At the HSE06 on r2SCAN geometries level, an O atom (bonded to 3 In and 1 Zn; 2.59 Å from the defect) at an O vacancy (charge +2; the missing O was bonded to 1 In and 2 Ga; nearest metals Ga at 1.6 Å, Ga at 2.1 Å, In at 2.3 Å, In at 3.3 Å and Zn at 3.6 Å) in non-crystalline InGaZnO$_4$ formed by cooling at 270 kelvin per picosecond (remark: such values missed their lab check; a learned potential made the glass; includes a lasting rearrangement of the glass) shows a C_Q(¹⁷O) of -2.83 MHz.